First-principles data

| Compound | Space group | Theory | Result |
|---|---|---|---|
| ZrSn₂C₃ | No. 44 | DFT-HSE06 | calculated minimum direct band gap 1.991 eV |
| VRuCo2 | P4/mmm | DFT-HSE06 | density of electronic states g(E) within roughly 0.2 eV on either side of the Fermi level 0.566 states/eV per atom; average vF 4.842 10⁵ m/s; G_VRH 163.7 GPa; isotropic Young's modulus in the Voigt–Reuss–Hill (VRH) scheme 414.1 GPa; c11 433.1 GPa; c12 262.5 GPa |